Simulation summary

Task: estimate the WC result for the (110) surface of SrLaAuGe (space group F$\bar{4}$3m) (5.3 Å film).
Answer: electron affinity 2.05 eV

Task: estimate the LDA result for the (110) surface of pyrite-type SiN$_2$ (4.7 Å film).
Answer: electron affinity 5.28 eV

Q: What does TASK give for a two-dimensional crystal of WSe$_2$ (tungsten diselenide)?
A: The electron affinity is 3.44 eV.

Q: What does LDA give for the (11$\bar{2}$0) surface of CsBiSTe (space group R3m) (6.5 Å film)?
A: The electron affinity is 3.47 eV.